Compound; Space group; Method; Theoretical SOC-corrected band gap [eV]
AgMgPt2; P4/mmm; r2SCAN; 0.00
HfNiSi; P63mc; r2SCAN; 0.00
Sr2Rh4AuSb3; P-4m2; r2SCAN; 0.00
Hf2Mn3Ta; P63/mmc; r2SCAN; 0.00
CuHfZn2; F-43m; r2SCAN; 0.00
Ir2Sb2Sr; P4/nmm; r2SCAN; 0.00
Al3LaO12Sr3Ta; Cmmm; r2SCAN; 0.00
As2HgK2Zn; P-6m2; HSE06; 0.28
InSb2Se; P21/m; r²SCAN+rVV10; 0.00
Ta10Al6B; P-31m; r2SCAN; 0.00
Ga4Ir2ScZr; Amm2; r2SCAN; 0.00
Ce2S3Se3U; P-62m; r2SCAN; 0.00
Bi4Hg3Sb2; P-1; HSE06; 0.00
BiSc5Si2; I4/mcm; r2SCAN; 0.00
YRh2IrGa4; R-3m; r2SCAN; 0.00
Sc2SnTe; I41/amd; HSE06; 0.00